Computed values

## splitting of an adsorbed CO species into atomic C and atomic O, both adsorbed on Ru(10$\bar{1}$5)
rev-vdW-DF2 results
remark: this method missed its lab check
activation barrier from the adsorbed reactant: 0.89 eV
energy of the transition state relative to the gas-phase reactant: -1.28 eV

## Si dangling-bond defect of the N_2O≡Si type near the interface of Si$_{4}$O$_{5}$N$_{2}$ on Si(001), 1.9 Å into the amorphous Si4O5N2 from interface 1, total charge 0, reaction: Si• + H2 → Si-H + H
RPBE results
remark: one path at one site in one model; not checked against measurements
forward barrier: 0.77 eV
reverse barrier: 0.06 eV
reaction energy (final less initial state): 0.70 eV

## gas-phase reaction Ru(EtCp)Me(CO)2 → RuMe(CO)2 + EtCp
a collision-limit estimate on CCSD(T)//PBE0-D3(BJ) results
remark: not checked against measurements
log10 of an upper bound on the high-pressure rate constant in s⁻¹ (200 °C): -27.6
log10 of an upper bound on the high-pressure rate constant in s⁻¹ (300 °C): -19.0
log10 of an upper bound on the high-pressure rate constant in s⁻¹ (400 °C): -13.0

## Co at the coincidence interface of Ru(0001) with N-terminated TiN(111), one solute atom per 1.01 nm², matched at 16:13 surface cells, rotated by 13.9°, TiN strained by 0.3% and 0.3%
r²SCAN results
remark: not checked against measurements; an idealized interface, with no sites tried inside the TiN
free-surface segregation energy from a substitutional site in bulk Ru (negative if bound) (solute on the TiN fracture surface): -1.17 eV

## C-type yttrium oxide, pair made of Al replacing Y and a H interstitial defect (Al$_{Y}$–H$_{i}$), charge +1, C1 symmetry, local vibrational mode: the highest of 6, mainly a stretch of O-H
PBEsol at r2SCAN's lattice results
remark: the structure may be metastable in r2SCAN; rough, as the stretch pulls hard on its neighbours
harmonic wavenumber: 3049 cm-1

## MeOH adsorbed on hydroxylated rutile SnO2(110), with 4.7 terminal OH and 4.7 bridging OH per nm², undissociated, 0.78 molecules/nm²
ωB97M-V//r2SCAN+rVV10 results
remark: not checked against measurements; depends on the slab's thickness
adsorption energy (negative if bound): -0.61 eV

## amorphous Ga-Zn oxide (Ga:Zn = 1:5), O atom (bonded to 4 Zn; 2.78 Å from the defect) at an O vacancy holding one H (charge -1; as H on metal; the missing O was bonded to 4 Zn; nearest metals Zn at 1.4 Å, Zn at 1.6 Å, Zn at 1.8 Å, Zn at 2.2 Å and Zn at 3.6 Å)
r²SCAN results
remark: such values missed their lab check; a learned potential made the glass; metals trap two of the electrons, and in HSE06 such forms are almost never as stable as charge +1
quadrupole coupling C_Q of ¹⁷O: -2.21 MHz
field-gradient asymmetry η: 0.78

## proton dissociation step [Cu(H2O)6]^3+ <=> [Cu(OH)(H2O)5]^2+ + H^+ in water
r2SCAN-D4/SMD//B3LYP-D4 with no outer waters and a literature proton hydration energy results
remark: the same calculation in ωB97M-V/SMD missed its lab check; the method's mean absolute error on like measurements is 4.0 log units; a ligand is largely a radical, so the oxidation state is only formal
pKa at 25 °C: 0.6

## Al$_{2}$O$_{3}$ on In$_{3}$GaZn$_{2}$O$_{8}$ (both amorphous), Zn atom (bonded to 4 O at 1.89 to 2.01 Å; 6.5 Å into the amorphous In3GaZn2O8 from the interface) in a stack
HSE06 ΔSCF results
remark: atoms' shifts narrowly missed their lab check; one small model of the interface
core-level Zn 2p binding-energy shift (relative to the mean line inside the amorphous In3GaZn2O8): -0.28 eV

## a-Ta$_{2}$O$_{5}$ (4.7 OH/nm²), bis(ethylcyclopentadienyl)ruthenium adsorbed on a full inhibitor layer of butylphosphonic acid (bound by BuPO3H2 + OH* → PC4H10O3* + H2O; 4.7 per nm²), less one molecule per cell,, A = 1.27 nm² per cell
transition-state theory on r2SCAN+rVV10 results
remark: not checked against measurements; one patch of a glass that a learned potential made; the reference layer relaxed to a lower form; the slab has a lower form; with estimated vibrations
Arrhenius activation energy of molecular desorption (250 °C): 0.63 eV
log10 of the prefactor of molecular desorption in s⁻¹ (250 °C): 18.2
log10 of the rate constant of molecular desorption in s⁻¹ (150 °C): 10.7
log10 of the rate constant of molecular desorption in s⁻¹ (250 °C): 12.1
log10 of the rate constant of molecular desorption in s⁻¹ (350 °C): 13.1

## (101)-oriented alpha-cristobalite SiO$_{2}$ with 4.9 Q3 Si-OH surface sites per nm², band of the O-H stretch of hydrogen-bonded OH bonded to Si (one mode per cell) at the reacting site after the step Hf-O-H* + ZrCl4 → Hf-O-ZrCl3* + HCl (earlier: HfCl4 binds at O-H and loses Cl as HCl, then H2O replaces the grafted group's Cl with OH, releasing HCl (three times)), in-plane cell area of 1.6 nm²
rev-vdW-DF2 results
remark: the product may have lower forms
mean length of the stretching bonds: 0.986 Å

## clean cobalt (0001) surface, reaction SiMe2(NMe2)2 → SiMe2(NMe2)* + NMe2* (SiMe2(NMe2)2 = bis(dimethylamino)dimethylsilane), A = 0.84 nm² per cell
rev-vdW-DF2//r2SCAN+rVV10 results
remark: r2SCAN+rVV10 missed its lab check on barriers; crowded by its periodic images
activation barrier (from the adsorbed state): 0.86 eV
transition-state energy (relative to the separated reactants): -0.24 eV

## gas-phase reaction GeH3Cl → GeH3 + Cl
a collision-limit estimate on CCSD(T)//PBE0-D3(BJ) results
remark: not checked against measurements
log10 of an upper bound on the high-pressure rate constant in s⁻¹ (200 °C): -26.9
log10 of an upper bound on the high-pressure rate constant in s⁻¹ (300 °C): -19.3
log10 of an upper bound on the high-pressure rate constant in s⁻¹ (400 °C): -14.0

## hydroxylated monoclinic ZrO$_{2}$ ($\bar{1}$11) surface with a bridging OH density of 4.5 nm⁻², reaction [C4H9S]* + Ru(tmm)(CO)3 → [C4H9S]Ru(tmm)(CO)2* + CO (Ru(tmm)(CO)3 = tricarbonyl(trimethylenemethane)ruthenium) at a full inhibitor layer of butanethiol (bound by BuSH + OH* → C4H9S* + H2O; 3.0 per nm²), less one molecule per cell,, A = 1.33 nm² per cell
rev-vdW-DF2//r2SCAN+rVV10 results
remark: not checked against measurements
reaction energy (from the separated reactants to the adsorbed products): 0.05 eV
reaction energy (from the separated reactants to the separated products): 0.17 eV

## AlN(10-10), with one NH2 on each top Al and one H on each top N, Hf atom (in H4HfN2; bonded to 2 N, and to 3 N of the surface) of the adsorbed product of the step N-H* + N-Hf(NH2)3* → (N)2Hf(NH2)2* + NH3 (earlier: HfCl4 binds at N-H and loses Cl as HCl, then NH3 replaces the grafted group's Cl with NH2, releasing HCl (three times)), coverage 1.08 per nm²
r2SCAN ΔSCF on r2SCAN+rVV10 geometries results
remark: not checked against measurements; the product may have lower forms; less sure for a transition metal in a compound
core-level Hf 4f7/2 binding-energy shift (relative to Hf bonded to 4 Cl in gaseous HfCl4): -4.14 eV
initial-state part of the Hf 4f7/2 shift (relative to Hf bonded to 4 Cl in gaseous HfCl4): -3.07 eV
final-state (screening) part of the Hf 4f7/2 shift (relative to Hf bonded to 4 Cl in gaseous HfCl4): -1.07 eV

## the reaction Si2H6* + F* → SiH3SiH2* + HF* on Ir(111) precovered with 7.8 F per nm², 1.03 nm² cell
rev-vdW-DF2 results
remark: this method missed its lab check on clean surfaces' barriers; an adsorbed state may be short-lived; only a state on top of the layer, and a chemisorbed one may have been missed; it may split as it lands; only an estimate, as no saddle converged; a reactant or product has no intact minimum; the top lies below the separated reactants or products
activation barrier from the separately adsorbed reactants: -0.66 eV